First-principles data

compound & symmetry & system & theory & remark & result \\
\hline
Al$_{6}$PAs$_{2}$Sb$_{3}$ & P3m1, No. 156 & +1.5% (0001) biaxial strain & PBEsol & - & energy relative to the unstrained cell 4.644 meV/atom; mean in-plane stress, positive in tension 1.930 GPa \\
PtTiS$_{3}$Se & P3m1, No. 156 & -1.6% (0001) biaxial strain & r2SCAN+D3(BJ) & - & energy relative to the unstrained cell 5.778 meV/atom; mean in-plane stress, positive in tension -2.953 GPa \\
scandium(III) selenide & Immm, No. 71 & ε = +1% along [010], all other strain components zero & PBEsol & - & energy relative to the unstrained cell 1.001 meV/atom; uniaxial stress, positive in tension 1.521 GPa \\
AuScGe & F$\bar{4}$3m, No. 216 & uniaxial strain ε = +1.6% along [111] & PBEsol & - & energy relative to the unstrained cell 2.301 meV/atom; uniaxial stress, positive in tension 2.391 GPa \\
yttrium niobate & I4$_{1}$/amd, No. 141 & +1.5% [100]/[001] shear strain & PBEsol & - & energy relative to the unstrained cell 0.307 meV/atom; shear stress 0.455 GPa \\
wolframite-type indium vanadate & P2/c, No. 13 & -1.5% (100) biaxial strain & PET-OMat-S (machine-learned potential) & - & energy relative to the unstrained cell 3.794 meV/atom; mean in-plane stress, positive in tension -3.578 GPa \\
TiNiGe & Pnma & -1.5% biaxial strain in the (001) plane & rev-vdW-DF2 & - & energy relative to the unstrained cell 5.597 meV/atom; mean in-plane stress, positive in tension -4.301 GPa \\
ordered Ga$_{0.4}$Al$_{0.6}$N & I4/mmm, No. 139 & +3.6% [110]/[001] shear strain & PET-MAD-S 1.6 (machine-learned potential) & - & energy relative to the unstrained cell 9.447 meV/atom; shear stress 9.656 GPa \\
HgCu$_{2}$GeS$_{2}$Te$_{2}$ & Fmm2, No. 42 & +0.8% (010) biaxial strain & HSE06 & - & energy relative to the unstrained cell 1.010 meV/atom; mean in-plane stress, positive in tension 0.822 GPa \\
MoLi$_{3}$O$_{3}$F$_{3}$ & R3, No. 146 & +2% (0001) biaxial strain & r2SCAN & - & energy relative to the unstrained cell 3.620 meV/atom; mean in-plane stress, positive in tension 2.756 GPa \\
Cd$_{2}$MgSe$_{3}$ & Cmc2$_{1}$, No. 36 & +2% (001) biaxial strain & PBEsol & - & energy relative to the unstrained cell 5.269 meV/atom; mean in-plane stress, positive in tension 1.514 GPa \\
AuAgBa$_{2}$O$_{4}$ & C2/m, No. 12 & +2.25% [100]/[001] shear strain & PET-OMAD-S (machine-learned potential) & - & energy relative to the unstrained cell 0.950 meV/atom; shear stress 0.807 GPa \\
ordered In$_{2}$Sb$_{0.5}$P$_{0.5}$Bi & I$\bar{4}$, No. 82 & +3% (001) biaxial strain & r2SCAN+rVV10 & - & energy relative to the unstrained cell 10.39 meV/atom; mean in-plane stress, positive in tension 1.601 GPa \\
ordered Ga$_{0.25}$Al$_{0.75}$As$_{0.5}$Sb$_{0.5}$ & P3m1, No. 156 & +1.12% [0001]/[11$\bar{2}$0] shear strain & r2SCAN & - & energy relative to the unstrained cell 0.302 meV/atom; shear stress 0.331 GPa \\
ordered Sc$_{0.375}$In$_{0.375}$Al$_{0.25}$N & P2/m, No. 10 & uniaxial strain ε = -3% along [010] & PBEsol & - & energy relative to the unstrained cell 11.05 meV/atom; uniaxial stress, positive in tension -11.01 GPa \\
SnPb$_{2}$Mg$_{2}$S$_{5}$ & R3m, No. 160 & uniaxial strain ε = -1.2% along [0001] & r2SCAN & - & energy relative to the unstrained cell 0.811 meV/atom; uniaxial stress, positive in tension -0.953 GPa \\
ordered Ga$_{0.25}$Al$_{0.75}$N & P$\bar{4}$3m, No. 215 & (001) biaxial strain, ε$_{∥}$ = +1.5%, ε$_{⊥}$ = 0 & PBEsol & - & energy relative to the unstrained cell 6.018 meV/atom; mean in-plane stress, positive in tension 6.206 GPa \\
ZrAuIn & F-43m & -2.25% biaxial strain in the (111) plane, other dimensions held & PET-OMat-S (machine-learned potential) & - & energy relative to the unstrained cell 18.50 meV/atom; mean in-plane stress, positive in tension -6.140 GPa \\
Al$_{3}$RhIr$_{2}$ & Cmmm, No. 65 & -2% (001) biaxial strain & r2SCAN & - & energy relative to the unstrained cell 11.78 meV/atom; mean in-plane stress, positive in tension -5.880 GPa \\
ordered Al$_{0.5}$In$_{0.5}$P$_{0.25}$As$_{0.25}$Sb$_{0.5}$ & Cm, No. 8 & ε = -1.5% along [100], all other strain components zero & PBEsol & - & energy relative to the unstrained cell 2.128 meV/atom; uniaxial stress, positive in tension -1.654 GPa \\
alpha-germanium telluride & - & +5.4% [11$\bar{2}$0]/[1$\bar{1}$00] shear strain & r2SCAN & - & energy relative to the unstrained cell 9.190 meV/atom; shear stress 1.932 GPa \\
Cu3Au-type SnPd$_{3}$ & - & -0.75% (111) biaxial strain & SG4 & - & energy relative to the unstrained cell 1.736 meV/atom; mean in-plane stress, positive in tension -2.454 GPa \\
3R-molybdenum diselenide & - & uniaxial strain ε = -1% along [11$\bar{2}$0] & GFN1-xTB (tight binding) & doubtful: it relaxed to a cell whose proportions differ from the given one's by over 8% & energy relative to the unstrained cell 0.745 meV/atom; uniaxial stress, positive in tension -1.209 GPa \\
γ-indium monoselenide & R3m, No. 160 & -1% (0001) biaxial strain & BEEF-vdW & - & energy relative to the unstrained cell 1.412 meV/atom; mean in-plane stress, positive in tension -0.683 GPa \\